Calculated properties

monoclinic O2Zr, Pb_Zr defect
functional: DD-RSH-CAM
nearest-neighbour Pb–O distance, charge state 0: 2.10 angstrom
off-center displacement of Pb (charge state 0): 0.04 angstrom
nearest-neighbour Pb–O distance, charge state -2: 2.25 angstrom
off-center displacement of Pb (charge state -2): 0.13 angstrom